Computed values

- Al₅As₃P₂ [R3m]: HSE formation energy -0.7 eV per atom
- Ni3SnN [Pm-3m]: r²SCAN (remark: without LO-TO splitting) highest phonon wavenumber at q = 0 (without LO–TO splitting) 509 cm⁻¹
- Ta₃WCo₂ [Fmm2]: GGA-PBEsol (remark: without LO-TO splitting) highest phonon wavenumber at q = 0 (without LO–TO splitting) 354 cm⁻¹
- HfVW2 [Cmmm]: MACE-MPA-0 (machine-learned potential) formation energy 0.1 eV per atom
- boron nitride (BN) [F4̄3m], +2.4% uniaxial strain along [001], other dimensions held: non-SCC DFTB (tight binding) elastic strain energy 7.051 meV per atom, applied uniaxial stress (σ > 0 for tension) 14.59 GPa
- TiSiC₂ [R3m]: PET-OMat-S (machine-learned potential) mean atomic volume 12 A^3/atom
- ScSbS [P4/nmm]: rSCAN electronic density of states near the Fermi level (within about 0.2 eV) 0.389 states/eV per atom
- WPdNi₄ [F4̄3m]: HSE mean atomic volume 12 A^3/atom
- ZrSn₂Se₄Te₂ [P3m1], -0.75% biaxial strain in the (0001) plane: rVV10 (remark: without LO-TO splitting) highest phonon wavenumber at q = 0 (without LO–TO splitting) 225 cm⁻¹
- PbGeO4 [P-421m]: HSE calculated E_g (direct) 1.082 eV
- SnSiO₄ [Cmmm], -4.5% biaxial strain in the (001) plane, other dimensions held: GW (G₀W₀@r²SCAN) calculated VBM–CBM gap 6.2 eV
- Ta₂Pt [I4/mmm]: HSE lowest optical-branch frequency at the BZ center (negative for an imaginary mode) 101.0 cm⁻¹